DFT results

- monoclinic Hf1 N6 Y5 [C2/m]: HSE06 hybrid DFT electronic density of states near the Fermi level (within about 0.4 eV) 0.108 states/eV per atom
- tetragonal Bi1 Sb1 U1 [P4/nmm], (001)-plane biaxial strain: +3.6%, cell clamped out of plane: DFT (PBEsol) electronic density of states near the Fermi level (within about 0.4 eV) 2.408 states/eV per atom, max. atomic spin moment ms 2.114 μ_B, strain energy per atom 41.92 meV per atom, average of the two in-plane principal stresses (tension taken as positive) 6.050 GPa